{"compound": "Zn4CdSeTe4", "space_group": "R3m", "system": "(10-10) in-plane biaxial strain of +2.4%, no out-of-plane cell relaxation", "method": "HISS", "computed band gap [eV]": 1.43}
{"compound": "ZnHf3N", "space_group": "Pm-3m", "method": "MS1", "computed band gap [eV]": 0.00}
{"compound": "Sn2GeSi9", "space_group": "P3m1", "system": "+2.4% uniaxial strain along [0001]", "method": "GGA-PBEsol", "lowest optical phonon at the zone centre (negative if imaginary) [cm⁻¹]": 38.26}
{"compound": "Au3Cr", "space_group": "Pm-3m", "method": "SCAN", "net magnetic moment [μB/atom]": 1.16}
{"compound": "Bi4Te4SeS", "space_group": "P2/m", "method": "LDA", "remark": "without LO-TO splitting", "highest zone-center phonon frequency [cm-1]": 181}
{"compound": "AlTa", "space_group": "P-6m2", "method": "r²SCAN", "bulk modulus [GPa]": 165}
{"compound": "NbSi5C6", "space_group": "P3m1", "method": "rSCAN", "density of states within about 0.4 eV of the Fermi level [states/eV per atom]": 0.181}
{"compound": "BaPtCd3", "space_group": "I4mm", "method": "HSE", "lowest optical phonon at the zone centre (negative if imaginary) [cm⁻¹]": 51.88}
{"compound": "MoN2", "space_group": "P-6m2", "system": "-1% biaxial strain in the (0001) plane", "method": "PET-MAD-S 1.6 (machine-learned potential)", "volume [Å³/atom]": 9.1}
{"compound": "Rb4SeTe", "space_group": "P4/mmm", "system": "keeping the K4SeTe lattice", "method": "mTASK", "computed smallest direct gap [eV]": 5.561}
{"compound": "La2Ag2O5", "space_group": "C2/m", "system": "-3% biaxial strain in the (100) plane", "method": "r2SCAN+D4", "remark": "doubtful", "energy relative to the unstrained cell [meV/atom]": 19.45}
{"compound": "Zr2SiGeO8", "space_group": "I-4", "method": "GW (G0W0@PBE)", "computed band gap [eV]": 6.01}
{"compound": "SnAu2Sb", "space_group": "R-3m", "system": "-0.75% biaxial strain parallel to (11-20)", "method": "rMS-RPBEl", "density of states within about 0.2 eV of the Fermi level [states/eV per atom]": 0.452, "mean Fermi velocity [10⁵ m/s]": 10.25}
{"compound": "Al2Co2Ge", "space_group": "P-3m1", "method": "SevenNet-0 (machine-learned potential)", "remark": "without LO-TO splitting", "highest zone-center phonon frequency [cm-1]": 328}
{"compound": "Ag2GeS3", "space_group": "Cmc21", "method": "GGA-PBEsol", "formation energy [eV/atom]": -0.24, "experiment": "formation enthalpy = -198 kJ/mol (298 K, EMF)"}
{"compound": "GaAs", "space_group": "P63/mmc", "method": "vdW-DF3-opt1", "remark": "doubtful", "mean Fermi velocity [10⁵ m/s]": 8.322}